DFT results

wurtzite AlN, S_N-C_N associate, charge +1, spin 1/2, about Cs symmetry, nucleus: Al with 3 N at 1.88 to 1.90 Å and 1 C at 1.94 Å, 1.94 Å from the atom with the most spin, mean of 2 alike
functional: DD-PBE0 on HSE06 geometries
quadrupole coupling eQVzz/h of ²⁷Al: -4.56 MHz
net spin on the atom (in its Voronoi cell): 0.004 electrons

α-Al2O3 (#167), O_i-Hf_Al associate, charge 0, spin 1/2, about C1 symmetry, nucleus: Al with 7 O at 1.88 to 2.12 Å, 1.98 Å from the atom with the most spin
functional: hybrid DFT (HSE06)
remark: this charge is never the stable one; the sign means little, as η is near 1
quadrupole coupling eQVzz/h of ²⁷Al: -2.30 MHz
field-gradient asymmetry η: 0.92